Calculated properties

WC predicts that delafossite cuprous aluminate (space group R-3m, No. 166) (remark: doubtful: it includes the strain energy of another functional's geometry) has an E_form of -2.14 eV per atom. PET-MAD-S 1.6 (machine-learned potential) predicts that CuAt (space group F-43m, No. 216) has an E_form of -0.13 eV per atom. WC predicts that TiMo2Pt2Al3 (space group P4mm) (remark: doubtful: it includes the strain energy of another functional's geometry) has an E_form of -0.51 eV per atom. HSE06 gives Nb2W3C2N3 (space group P3m1, No. 156) an E_form of -0.54 eV per atom. PBEsol predicts that ordered Ba0.5Sr0.5Se0.5Te0.5 (space group R3m, No. 160) has an E_form of -1.90 eV per atom. rMS-RPBEl predicts that Zr4TiGa (space group P4/mmm, No. 123) (remark: doubtful: it includes the strain energy of another functional's geometry) has an E_form of -0.16 eV per atom. PBEsol gives Cu2SiSeS3 (space group P1, No. 1) an E_form of -0.34 eV per atom. r2SCAN gives Ba3O2Te (space group P-3m1, No. 164) an E_form of -2.39 eV per atom. LDA predicts that TaIr3Al2 (space group P4/mmm) has an E_form of -0.89 eV per atom. SOGGA predicts that ordered AuCd0.5Zn0.5 (space group P4/mmm, No. 123) has an E_form of -0.21 eV per atom. PBEsol predicts that L12 CrPd3 (remark: not the ground state) has an E_form of -0.05 eV per atom. optB86b-vdW predicts that CaMg2Al2Se6 (space group P1, No. 1) (remark: doubtful: it includes the strain energy of another functional's geometry) has an E_form of -1.14 eV per atom.